When a neutral missing O atom in tetragonal AgAl$_{17}$O$_{32}$Zn$_{6}$ (P$\bar{4}$2m) (O-rich growth conditions) is calculated with r²SCAN, the E$_{f}$ is 4.51 eV.
We ran r²SCAN on a neutral missing N atom in monoclinic BaCuN (C2/c) (N-rich growth conditions) and found that its E$_{f}$ is 1.89 eV.
We ran r²SCAN+rVV10 on a neutral missing S atom in monoclinic Bi$_{2}$S$_{3}$ (P2$_{1}$/c) (S-rich growth conditions) and found that its E$_{f}$ is 0.97 eV.
When a neutral missing O atom in orthorhombic Mg$_{4}$Mo$_{6}$O$_{15}$ (Fmm2) (O-rich growth conditions) is calculated with r²SCAN, the E$_{f}$ is 4.66 eV.
We ran r²SCAN+rVV10 on a neutral missing Cd atom in triclinic Cd$_{3}$Cl$_{16}$Zn$_{7}$ (P$\bar{1}$) (Cd-rich growth conditions) and found that its E$_{f}$ is 0.40 eV.
We ran r²SCAN+rVV10 on a neutral Zn vacancy in CdZnTe2 (P-4m2) (Zn-rich) and found that its E$_{f}$ is 2.54 eV.
We ran r²SCAN on a neutral O vacancy in LiAc2NbO6 (P21/c) (O-rich) and found that its E$_{f}$ is 6.62 eV.
We ran r²SCAN on a neutral missing N atom in monoclinic Ca$_{2}$N$_{3}$Pa (C2/m) (N-rich growth conditions) and found that its E$_{f}$ is 4.27 eV.
When a neutral missing Cu atom in tetragonal Ag$_{2}$CuPSe$_{4}$ (I$\bar{4}$) (Cu-rich growth conditions) is calculated with r²SCAN, the E$_{f}$ is 0.25 eV.
When a neutral O vacancy in K2PbO2 (P-1) (O-rich) is calculated with r²SCAN, the E$_{f}$ is 3.50 eV.
We ran r²SCAN+U on a neutral missing oxygen atom (VO) in BaNiO₃ (barium nickelate) (R3̄m, #166) (O-rich conditions) and found that its E$_{f}$ is 0.50 eV.
We ran r²SCAN+U on a neutral missing vanadium atom in orthorhombic Al$_{2}$O$_{4}$V (Imma) (V-rich growth conditions) and found that its E$_{f}$ is 0.69 eV.
When a neutral missing O atom in rhombohedral B$_{2}$LuO$_{6}$Sc (R$\bar{3}$) (O-rich growth conditions) is calculated with r²SCAN, the E$_{f}$ is 6.87 eV.
We ran r²SCAN+rVV10 on a neutral Br vacancy in Sr4AsTe2Br (I4/mmm) (Br-rich) and found that its E$_{f}$ is 4.41 eV.
When a neutral missing N atom in cubic N$_{2}$ScY (Fd$\bar{3}$m) (N-rich growth conditions) is calculated with r²SCAN, the E$_{f}$ is 2.60 eV.
When a neutral missing N atom in rhombohedral N$_{9}$Sc$_{5}$Zn$_{6}$ (R$\bar{3}$m) (N-rich growth conditions) is calculated with DFT-LDA, the E$_{f}$ is 0.46 eV.
We ran r²SCAN+U on a neutral O vacancy in Cs9K3Fe2W4O24 (P-3m1) (O-rich) and found that its E$_{f}$ is 0.97 eV.
We ran r²SCAN on a neutral missing O atom in cubic Ir$_{3}$O$_{11}$Pb$_{2}$Sr (Pn$\bar{3}$) (O-rich growth conditions) and found that its E$_{f}$ is -0.24 eV.
When a neutral missing Te atom in orthorhombic SiTa$_{3}$Te$_{6}$ (Pnma) (Te-rich growth conditions) is calculated with r²SCAN+rVV10, the E$_{f}$ is 2.64 eV.
We ran r²SCAN on a neutral missing O atom in rhombohedral Al$_{2}$O$_{9}$Te$_{2}$ (R$\bar{3}$c) (O-rich growth conditions) and found that its E$_{f}$ is 2.45 eV.
When a neutral missing Cd atom in triclinic BeCd$_{5}$K$_{12}$Te$_{11}$ (P1) (Cd-rich growth conditions) is calculated with r²SCAN+rVV10, the E$_{f}$ is -0.19 eV.
When a neutral missing Ag atom in hexagonal AgAsBa$_{2}$S (P6$_{3}$/mmc) (Ag-rich growth conditions) is calculated with r²SCAN+rVV10, the E$_{f}$ is 0.46 eV.
We ran r²SCAN on a neutral missing In atom in hexagonal InNTi$_{2}$ (P6$_{3}$/mmc) (In-rich growth conditions) and found that its E$_{f}$ is 1.72 eV.
When a neutral Cu vacancy in Rb6Cu3MnTa2Se4S8 (Fddd) (Cu-rich) is calculated with r²SCAN, the E$_{f}$ is 1.46 eV.
When a neutral missing Bi atom in tetragonal Bi$_{4}$O$_{8}$TeY$_{2}$ (P4/mmm) (Bi-rich growth conditions) is calculated with r²SCAN+rVV10, the E$_{f}$ is 3.29 eV.
We ran r²SCAN on a neutral missing N atom in tetragonal In$_{3}$N$_{2}$Ni$_{7}$Pt$_{4}$Zn$_{2}$ (P4/mmm) (N-rich growth conditions) and found that its E$_{f}$ is 0.38 eV.
When a neutral missing O atom in monoclinic As$_{2}$O$_{7}$Ti (C2/c) (O-rich growth conditions) is calculated with r²SCAN, the E$_{f}$ is 1.84 eV.
We ran r²SCAN+rVV10 on a neutral Te vacancy in Ba2Mg2Sb2Te (R-3m) (Te-rich) and found that its E$_{f}$ is 4.46 eV.
We ran r²SCAN+U on a neutral missing O atom in monoclinic Ni$_{2}$O$_{8}$Te$_{3}$ (C2/c) (O-rich growth conditions) and found that its E$_{f}$ is 3.15 eV.
When a neutral Ca vacancy in K2CaAu3As3 (P63/mmc) (Ca-rich) is calculated with r²SCAN, the E$_{f}$ is 4.49 eV.
When a neutral missing S atom in rhombohedral As$_{2}$Cd$_{2}$S$_{5}$Sr$_{6}$ (R$\bar{3}$m) (S-rich growth conditions) is calculated with r²SCAN+rVV10, the E$_{f}$ is 5.36 eV.
When a neutral missing Zn atom in tetragonal PtTa$_{4}$Zn$_{2}$ (I4/mmm) (Zn-rich growth conditions) is calculated with r²SCAN, the E$_{f}$ is 2.37 eV.